Formula & Space group & Theory & Result \\
\hline
Th$_{2}$Fe$_{11}$Co$_{6}$ & R-3m, no. 166 & DFT (r2SCAN) & ρ$_{calc}$ 9.14 g cm⁻³; energy relative to the most stable decomposition products 102 meV atom⁻¹; cohesive energy 4.87 eV/atom; DOS at E$_{F}$ 0.54 per eV per atom \\
Na$_{3}$MnF$_{6}$ & P-1, no. 2 & r2SCAN+U & ρ$_{calc}$ 3.21 g cm⁻³; energy relative to the most stable decomposition products 0 meV atom⁻¹ \\